InB4N5 (R3m, No. 160) by SevenNet-0 (machine-learned potential) (remark: doubtful: it relaxed to a cell whose proportions differ from the given one's by over 8%) → single-crystal elastic constant C11 441.6 GPa, single-crystal elastic constant C12 130.9 GPa, single-crystal elastic constant C13 198.4 GPa, single-crystal elastic constant C33 620.7 GPa, single-crystal elastic constant C44 -108.3 GPa
Fe2IrGa (Fm-3m, No. 225) by SevenNet-l3i5 (machine-learned potential) → single-crystal elastic constant C11 147.0 GPa, single-crystal elastic constant C12 198.1 GPa, single-crystal elastic constant C44 62.95 GPa
SnSiO3 (R32, No. 155) by SevenNet-0 (machine-learned potential) → single-crystal elastic constant C11 159.3 GPa, single-crystal elastic constant C12 154.8 GPa, single-crystal elastic constant C13 81.41 GPa, single-crystal elastic constant C33 248.7 GPa, single-crystal elastic constant C44 -9.55 GPa
Fe (Im-3m, No. 229), starting from a body-centered cubic lattice by DFT-PBEsol → single-crystal elastic constant C11 324.3 GPa, single-crystal elastic constant C12 178.6 GPa, single-crystal elastic constant C44 124.4 GPa; vs measured: C11 242 GPa (bcc, extrapolated to 0 K), C12 141 GPa (α, bcc, single crystal, 298 K), C44 116 GPa (bcc, 250 K)
PtFe (Pm-3m) by PET-OMat-S (machine-learned potential) (remark: not the ground state) → single-crystal elastic constant C11 72.15 GPa, single-crystal elastic constant C12 236.0 GPa, single-crystal elastic constant C44 98.32 GPa
Pb8SSe4Te3 (P3m1, No. 156) by PET-OMat-S (machine-learned potential) → single-crystal elastic constant C11 42.37 GPa, single-crystal elastic constant C12 43.67 GPa, single-crystal elastic constant C13 10.48 GPa, single-crystal elastic constant C33 45.92 GPa, single-crystal elastic constant C44 8.66 GPa
LiAgB2Si2 (P-3m1, No. 164) by PET-OMat-S (machine-learned potential) → single-crystal elastic constant C11 223.9 GPa, single-crystal elastic constant C12 119.7 GPa, single-crystal elastic constant C13 16.20 GPa, single-crystal elastic constant C33 103.2 GPa, single-crystal elastic constant C44 -86.82 GPa
PbZnTe2 (P-4m2, No. 115) by PET-MAD-S 1.6 (machine-learned potential) (remark: doubtful: the cell is unstable against strain in DFT) → single-crystal elastic constant C11 45.93 GPa, single-crystal elastic constant C12 19.85 GPa, single-crystal elastic constant C13 30.35 GPa, single-crystal elastic constant C33 56.27 GPa, single-crystal elastic constant C44 -31.93 GPa
Cu2CdWO4 (I4mm, No. 107) by SevenNet-0 (machine-learned potential) → single-crystal elastic constant C11 79.08 GPa, single-crystal elastic constant C12 47.68 GPa, single-crystal elastic constant C13 16.94 GPa, single-crystal elastic constant C33 16.34 GPa, single-crystal elastic constant C44 0.94 GPa
HfZr4Se10 (R-3m, No. 166) by MACE-MPA-0 (machine-learned potential) → single-crystal elastic constant C11 70.80 GPa, single-crystal elastic constant C12 82.25 GPa, single-crystal elastic constant C13 77.20 GPa, single-crystal elastic constant C33 123.2 GPa, single-crystal elastic constant C44 33.19 GPa
CuZnSn2O6 (R3, No. 146) by SevenNet-l3i5 (machine-learned potential) → single-crystal elastic constant C11 235.8 GPa, single-crystal elastic constant C12 157.0 GPa, single-crystal elastic constant C13 92.39 GPa, single-crystal elastic constant C33 186.8 GPa, single-crystal elastic constant C44 -18.35 GPa
PbBeS2 (P3m1, No. 156) by MACE-MPA-0 (machine-learned potential) (remark: doubtful: it relaxed to a cell whose proportions differ from the given one's by over 8%) → single-crystal elastic constant C11 84.94 GPa, single-crystal elastic constant C12 28.42 GPa, single-crystal elastic constant C13 21.80 GPa, single-crystal elastic constant C33 94.03 GPa, single-crystal elastic constant C44 -15.77 GPa